Within SOGGA, La3AuGa2 [P4/mmm] is found to have an atomic volume of 25.1 Å³ per atom.
Within SevenNet-l3i5 (machine-learned potential), tetragonal Cs₂KZrOCl₅ [#107] is found to have an atomic volume of 32.1 Å³ per atom.
Within MACE-MPA-0 (machine-learned potential), Hg3SSe2 [Cc] is found to have an atomic volume of 29.7 Å³ per atom.
monoclinic Y₂C₃N₆ [#12] (-4.5% (001) biaxial strain) was studied in PET-OMAD-S (machine-learned potential), where its atomic volume equals 11.6 Å³ per atom.